* reaction SiH3CH3* → CH3* + SiH3* on Si-terminated PtSi(011) (axes b < a < c) precovered with 4.4 PF3 per nm², 1.58 nm² surface supercell: harmonic transition-state theory on rev-vdW-DF2 (remark: this method missed its lab check on clean surfaces' barriers; the layer rearranges into a lower form than its reference; an adsorbed state may be short-lived; counts from the reactant's rearranged layer; the search may have missed a lower arrangement of the layer) log10 of the reverse rate coefficient in s⁻¹ per surface site at 300 °C, for unit coverages of the reacting species -7.6
* reaction Ru(PhEt)(chd)* + O* → Ru(PhEt)* + cyclo[CH(O)CH2CH2CHCHCH]* on Ru(10-11), PhEt: ethylbenzene, chd: 1,3-cyclohexadiene: harmonic transition-state theory on r2SCAN+rVV10//rev-vdW-DF2 (remark: the same calculation in rev-vdW-DF2 missed its lab check on barriers; a lower path, on which other bonds change too, may exist; the path's real top is probably higher; only an estimate, as no saddle converged) log10 of the reverse rate coefficient in s⁻¹ per surface site at 300 °C, for unit coverages of the reacting species -43.2
* surface reaction CH₃C(C)O* ⟶ CH₃CC* + O* over Si-terminated MnP-type RhSi (011) (b < a < c) bearing 15.2 Si per nm² of precoverage, 1.58 nm² surface supercell: harmonic transition-state theory on r2SCAN+rVV10//rev-vdW-DF2 (remark: the same calculation in rev-vdW-DF2 missed its lab check on clean surfaces' barriers; the barrier may be too high, as the path starts above the reactants' lowest state; the surface itself rearranges) log10 of the reverse rate coefficient in s⁻¹ per surface site at 300 °C, for unit coverages of the reacting species -3.7
* reaction Al(CH3)(Cp)* → Al(CH3)* + (Cp)* on Al-terminated D023-ZrAl3(110): harmonic transition-state theory on r2SCAN+rVV10//rev-vdW-DF2 (remark: the same calculation in rev-vdW-DF2 missed its lab check on barriers; no saddle, as the path falls straight to the products) log10 of the reverse rate coefficient in s⁻¹ per surface site at 300 °C, for unit coverages of the reacting species 9.5
* Al(C₂H₅)₃F + RuF₄ → Al(C₂H₅)₂F + Ru(C₂H₅)F₄ reaction with all species adsorbed on Al/Ru-terminated RuAl(110): harmonic transition-state theory on optB88-vdW//rev-vdW-DF2 (remark: the same calculation in rev-vdW-DF2 missed its lab check on barriers; the barrier may be far too high, as the path may not begin at the reactant's lowest pose; the path's real top is probably higher; only an estimate, as no saddle converged; further bonds break past the saddle) log10 of the reverse rate coefficient in s⁻¹ per surface site at 300 °C, for unit coverages of the reacting species -5.8
* Rh(acac)3* decomposition to Rh(CH₃C(O)CHC(CH₂)O)(acac)2* and H* over Rh(100), acac: acetylacetonate: harmonic transition-state theory on RPBE//rev-vdW-DF2 log10 of the reverse rate coefficient in s⁻¹ per surface site at 300 °C, for unit coverages of the reacting species 4.6, log10 of the reaction probability per gas-surface collision at 300 °C -19.0
* the reaction HCOOH* → CHOH* + O* on Ir(111) precovered with 1.2 (EtCp) per nm², 1.61 nm² cell: harmonic transition-state theory on RPBE//rev-vdW-DF2 log10 of the reverse rate coefficient in s⁻¹ per surface site at 300 °C, for unit coverages of the reacting species 6.3
* splitting of surface-bound SiH₃Cl into surface-bound SiH₂Cl and H on the Ni/Si-terminated (111) face of NiSi already carrying 2.6 PF₃ adsorbates per square nanometer, 1.16 nm² surface supercell: harmonic transition-state theory on optB88-vdW//rev-vdW-DF2 (remark: the same calculation in rev-vdW-DF2 missed its lab check on clean surfaces' barriers) log10 of the reverse rate coefficient in s⁻¹ per surface site at 300 °C, for unit coverages of the reacting species -3.1, log10 of the reactive sticking probability at 300 °C, assuming no blocking by the layer -4.3
* Co(CH₂CHCH₂)(CO)₃* dissociation into Co(CH₂CHCH₂)(CO)₂* and CO* on the Co/Si-terminated CoSi₂(110) surface: harmonic transition-state theory on rev-vdW-DF2 (remark: this method missed its lab check on barriers; DFT didn't follow the whole path) log10 of the reverse rate coefficient in s⁻¹ per surface site at 300 °C, for unit coverages of the reacting species -11.3, log10 of the reaction probability per gas-surface collision at 300 °C -2.3
* SiI₃CH₃* dissociation into CH₃* + SiI₃* on ScSi(010) with a mixed Sc/Si termination (c < a < b): harmonic transition-state theory on optB88-vdW//rev-vdW-DF2 (remark: the same calculation in rev-vdW-DF2 missed its lab check on barriers; it probably has a faster way to split; only an estimate, as no saddle converged; a reactant or product has no intact minimum) log10 of the reverse rate coefficient in s⁻¹ per surface site at 300 °C, for unit coverages of the reacting species -5.5
* H₂O* dissociation to OH* + H* on Cl/Mo(110) with 8.9 Cl atoms/nm², 1.12 nm² surface supercell: harmonic transition-state theory on r2SCAN+rVV10//rev-vdW-DF2 (remark: the same calculation in rev-vdW-DF2 missed its lab check on clean surfaces' barriers; the layer rearranges into a higher form than its reference, and a lower one may exist; the barrier may be too high, as the path starts above the reactants' lowest state) log10 of the reverse rate coefficient in s⁻¹ per surface site at 300 °C, for unit coverages of the reacting species -2.3
* H₂* + Cl* → HCl* + H* step on Co/Si-terminated CoSi(100) bearing a Cl precoverage of 8.5 atoms per nm², 1.17 nm² surface supercell: harmonic transition-state theory on rev-vdW-DF2 (remark: this method missed its lab check on clean surfaces' barriers; the surface itself rearranges; the barrier may be too high, as the path starts above the reactants' lowest state) log10 of the reverse rate coefficient in s⁻¹ per surface site at 300 °C, for unit coverages of the reacting species 0.0